Calculated properties

compound; symmetry; case; theory; result
Al2B4N5P; R3, rhombohedral; 2D sheet, 1 layer thick; HSE12s; calculated minimum direct band gap 2.994 eV
CaRh2B2; Fddd, orthorhombic; Ca_Rh^0 center, supercell of 30 atoms; DFT-r2SCAN; DOS within ~0.4 eV of EF 0.303 states/eV per atom
Cd5SSeTe3; P1; -; DFT-r2SCAN; "length of lattice vector a 4.479 Å; lattice parameter b 6.295 Å; lattice parameter c 11.89 Å"
Mg2HfIn; P4/mmm; Nb substituting for Hf, 1 in 8; DFT-PBEsol; DOS within ~0.4 eV of EF 0.443 states/eV per atom